Simulation summary

Within r2SCAN, a neutral Si-on-Ni antisite in YNi2SiP (I4mm) (25-atom cell, from the pure elements) is found to have an E$_{form}$ of 2.2 eV.

A neutral Si vacancy in Ba2SiSe5 (Cm) (32-atom cell, from the pure elements) was studied in HSE06 (remark: doubtful: the cell, or its vacuum, may be too small for this result), where its E$_{form}$ equals 3.5 eV.

Neutral antisite S on the Sn sublattice (next to 2 S and 4 Se) in ZrSn$_2$SSe$_5$ (Cm, #8) (relative to the pure elements, supercell of 27 atoms) was studied in r2SCAN+D3(BJ), where its E$_{form}$ equals 2.5 eV.

The neutral Li interstitial in KInO$_2$ (R$\bar{3}$m, #166) (relative to the pure elements, supercell of 28 atoms) was studied in r2SCAN, where its E$_{form}$ equals 1.5 eV.